Rh$_{3}$Ni$_{2}$Al$_{2}$P (Pbam, No. 55) | PBE | unit cell dimension a: 5.345 Å | cell length b: 9.965 Å | unit-cell parameter c: 3.862 Å